[B3LYP-D4/C-PCM] intermediate in the aqueous oxidation of the Si-H bond of Si(SiH3)2F-H (a cluster model of silicon) by peracetic acid, 3 further explicit waters, etchant at 1 mol/L, multistep oxidation; at this point: adduct: Si–H distance to the leaving group = 1.489 Å, Si–O bond distance (new bond) = 1.981 Å, ∠(new bond, bond to LG) = 80 deg
[optB86b-vdW] parallel-stacked bilayer BN (Ab Bc registry), stacking sequence read from the bottom up, capital letters denote anions (remark: not checked against measurements; sensitive to the choice of valence shells): vertical distance between the nearest atomic planes of adjacent layers = 3.266 Å
[r2SCAN+rVV10] one Ca atom on free-standing monolayer 1H-WS2 with a vacancy of one W and three of its S neighbours (cut from the upper face), where it lands from below (remark: this method missed its lab check): height above the mid-plane of the sheet = -2.51 Å
[RPBE//rev-vdW-DF2] Al–CH3CH(CH2)CH3 bond scission in Al(CH3CH(CH2)CH3)(Me-amd)* yielding Al(Me-amd)* + CH3CH(CH2)CH3* on NiAl(110) with Al/Ni termination, Me-amd: N,N'-dimethylacetamidinate: energy barrier for the surface reaction from the adsorbed initial state = 0.78 eV
[RPBE ΔSCF on r2SCAN+rVV10 geometries] bare Mo(110) surface, O atom (bonded to 3 Mo of the surface) of the adsorbed product of the step OMe* → O* + CH3* (earlier: OMe is adsorbed alone), coverage = 0.89/nm2 (remark: not checked against measurements; the product may have lower forms): core-level O 1s binding-energy shift (relative to O bonded to H and C in gaseous MeOH, after adding the adsorbate-free surface's work function) = -4.30 eV
[r2SCAN + T-matrix and Boltzmann transport] aluminium nitride (AlN), tungsten at the aluminum position (W_Al), +3 charge state, 1 × 10²⁰ defects per cm³, excluding scattering by free carriers, isotropic average (remark: this method missed its lab check on dopants that give free carriers; the defect's scattering is probably a little low): suppression of the phonon thermal conductivity at 300 K = 74 %, additional thermal resistivity at 300 K = 8.5 m K/kW
[PBE0-D3(BJ)//ωB97X-D3(BJ)] gas-phase dissociative ionization e⁻ + GaF3(py) → GaF2(py)⁺ + F + 2 e⁻, py: pyridine (remark: not checked against measurements): thermodynamic energy threshold E_thr at 0 K = 11.89 eV
[RPBE//r2SCAN+rVV10] silicon (100) surface, initially bare with p(2×2) buckled dimers, with 1.7 × 10¹⁴ F atoms/cm² adsorbed, reaction HF(g) → F(surface) + 1/2 H2(g), lateral cell area of 1.18 nm² (remark: r2SCAN+rVV10 missed its lab check on metals): mean energy of reaction for building up this coverage from zero = -1.67 eV
[ωB97M-V/SMD//B3LYP-D4] first TS in the aqueous-phase, HF-promoted hydrolysis of the Si-N bond of silicon nitride modeled as the cluster SiF3-NHSiH3, 3 further explicit waters, etchant at 1 mol/L, associative path; at this point: Si-O forms (remark: the vibrations don't confirm a saddle): Si-N Wiberg bond order (bond to the leaving group) = 0.86, central Si atomic charge (IAO) = 2.07 e, charge of the departing N atom in the intrinsic atomic orbital basis = -1.22 e
[DD-r2SCAN] alpha-aluminum(III) oxide (space group R-3c, no. 167), silicon at the aluminum position neighboring an aluminum vacancy defect (Si_Al–Vac_Al), lowest-energy configuration for each charge state (remark: not checked against measurements): V_rel (q = -1, EF = VBM) = -0.2 Å3, relaxation volume ΔV_rel of the -1 charge state, Fermi energy at the conduction band edge = -8.2 Å3
[r2SCAN-D4//ωB97X-D3(BJ)] an intermediate of the gas-phase ligand exchange TiCl4 + AlI3 → TiCl3I + AlClI2, singlet, with both the old and the new bonds (remark: not checked against measurements): relative enthalpy at 298 K (vs. separated reactants) = -37.0 kJ mol⁻¹
[PBEsol ΔSCF on r2SCAN+rVV10 geometries] (2×2)-O/Ru(0001) (0.25 ML, hcp hollow), F atom (bonded to H, and to Ru of the surface; donating an H bond to O) of intact adsorbed HF, coverage = 0.99/nm2 (remark: its lab check passed, but had no case like this): F 1s binding energy (referenced to the Fermi level, calibrated to one measured line) = 686.26 eV
[HSE06 on r2SCAN geometries] amorphous indium-gallium oxide (1:1 In:Ga), Ga atom (bonded to 5 O; 3.62 Å from the defect) at an O vacancy (charge +2; the missing O was bonded to 1 In and 2 Ga; nearest metals Ga at 1.9 Å, In at 2.5 Å, Ga at 2.7 Å, In at 3.4 Å and Ga at 3.5 Å) (remark: such values missed their lab check; a learned potential made the glass; includes a lasting rearrangement of the glass; the sign means little, as η is near 1): quadrupole interaction constant C_Q of the ⁷¹Ga nucleus = -12.9 MHz
[ωB97M-V/SMD//B3LYP-D4] the first intermediate in the aqueous cleavage of the Si-N bond of Si(NHSiH3)2(NH2)-NH2 (a cluster model of silicon nitride) by water (helped by H2PO4⁻), 3 further explicit waters, etchant at 1 mol/L, associative path; at this point: adduct: Si-N Wiberg bond order (bond to the leaving group) = 0.38, central Si atomic charge (IAO) = 1.71 e, charge of the departing N atom in the intrinsic atomic orbital basis = -0.76 e, Wiberg index of the Si–O bond just formed = 0.52
[LAK on r2SCAN geometries] amorphous In-Zn oxide (In:Zn = 1:3), O atom (bonded to 1 In and 3 Zn; 3.96 Å from the defect) at an O vacancy (charge 0; the missing O was bonded to 1 In and 3 Zn; nearest metals In at 1.7 Å, Zn at 1.8 Å, Zn at 1.9 Å, Zn at 2.3 Å and Zn at 3.4 Å) (remark: such values missed their lab check; a learned potential made the glass): ¹⁷O quadrupole coupling constant (C_Q) = 1.43 MHz
[r2SCAN+rVV10] rutile cell of 8 TiO2 formula units with 2 Ti replaced with La and 1 O atom removed, lowest-energy configuration found, (110) film under -2% biaxial strain, space group P1 (remark: not checked against measurements; the rutile cell is probably only metastable; the rutile cell is partly reconstructed; for one orientation of the dopants): La-site ECoN = 5.7, Δr_max(La) from the ideal site = 0.83 Å, Δr_max(O) from the ideal site = 0.75 Å
[HSE06 on r2SCAN geometries] Ge(100)-(2×1), with one SH and one H on each dimer, and every SH on the same side of the row, recoil ejection of SH from the surface, kick along the outward normal to the group SH as a whole, which has 1 S-Ge bond to the surface and whose S lies 0.23 Å below the highest atom, 1.28 nm² cell at 0 K (remark: the same calculation in r2SCAN missed its lab check on differences between elements' cohesive energies): single-point removal energy of neutral SH with no geometry optimization = 3.00 eV
[binary-encounter-Bethe (BEB) theory on Hartree-Fock orbitals with an ωB97M-V threshold] gaseous Zr(OEt)2, name: diethoxozirconium (remark: not checked against measurements; Hartree-Fock's electronic state may differ from DFT's; a ground state's spin is unsure; spin-contaminated): 50 eV total electron ionisation (EI) cross-section = 18.1 Å², 70 eV total electron ionisation (EI) cross-section = 19.1 Å², 100 eV total electron ionisation (EI) cross-section = 18.6 Å², 200 eV total electron ionisation (EI) cross-section = 14.9 Å², 500 eV total electron ionisation (EI) cross-section = 8.80 Å², 1000 eV total electron ionisation (EI) cross-section = 5.36 Å²
[B2GP-PLYP-D3(BJ)//ωB97X-D3(BJ)] gas-phase ion-pair formation e⁻ + LaMe3 → LaMe2⁺ + CH3⁻ + e⁻ (remark: not checked against measurements): thermodynamic energy threshold E_thr at 0 K = 7.92 eV
[harmonic transition-state theory on r2SCAN+rVV10//rev-vdW-DF2] metal–ligand bond cleavage on Ir(211) (Ir(cyclo[C(CH2)CHCHCHCH])(chd)* → Ir(chd)* + cyclo[C(CH2)CHCHCHCH]*), chd: 1,3-cyclohexadiene (remark: the same calculation in rev-vdW-DF2 missed its lab check on barriers; an earlier saddle may be higher): log10 of the reverse rate constant in s⁻¹ at 300 °C, per site at unit coverages = 4.9
[r2SCAN] amorphous InGaZnO_x (In/Ga/Zn molar ratio 3/1/2), In atom (with a share of the trapped electrons; neighbours O at 2.16, 2.17 and 2.18 Å; nearest metal Zn at 3.11 Å; 2.23 Å from the defect) at an O vacancy holding one H (charge -1; as H on metal; the missing O was bonded to 2 In and 1 Ga; nearest metals Ga at 1.8 Å, In at 2.2 Å, In at 2.4 Å, Ga at 3.4 Å and Zn at 3.5 Å) (remark: not checked against measurements; a learned potential made the glass; it may ionize in a larger cell; metals trap two of the electrons, and in HSE06 such forms are almost never as stable as charge +1; without the cell's charged background, about 0.2 eV higher per unit of positive charge; with the core hole its sign may differ): initial-state In 1s binding energy relative to the average for indium in the defect-free film = -0.06 eV, initial-state ΔBE(In 1s) vs. the same atom without the defect = -0.43 eV
[scalar-relativistic r2SCAN] free pair of neutral chromium and thallium atoms, zero of energy at infinitely separated atoms, lowest electronic state obtained (remark: not checked against measurements; lacks spin-orbit coupling, which matters here): pair potential V(r) at r = 1 Å = 181.5 eV, pair potential V(r) at r = 1.1 Å = 120.3 eV, pair potential V(r) at r = 1.2 Å = 81.30 eV, pair potential V(r) at r = 1.3 Å = 54.53 eV, pair potential V(r) at r = 1.4 Å = 36.72 eV, pair potential V(r) at r = 1.5 Å = 24.62 eV
[rev-vdW-DF2 on r2SCAN+rVV10 geometries] silicon-rich amorphous SiN:H network in which H makes up 13% of the atoms (Si52N56H16 cell), reaction Si-N + HF → Si-F + H-N of one molecule with one Si-N bond, Si bonded to 3 N and 1 Si is attacked and N bonded to 3 Si leaves, its back bonds at 103° and 113° to the one 1.78 Å bond chosen for a low TS (remark: not checked against measurements; the glass is a bond-switching model): E(pre-reaction complex) − E(empty glass) − E(free molecule) = -0.49 eV
[rev-vdW-DF2//r2SCAN+rVV10] unpassivated, adsorbate-free Si(001) surface, 2×1, reaction PH3(g) → PH2* + H* (dissociative adsorption; PH2 goes to the Si atom and H to the Ga atom) at the two atoms of one dimer (bare Si and bare Ga), 2.36 nm² slab cell (remark: r2SCAN+rVV10 missed its lab check on barriers; the adsorbed state is at another site): activation energy from the adsorbed state = 1.08 eV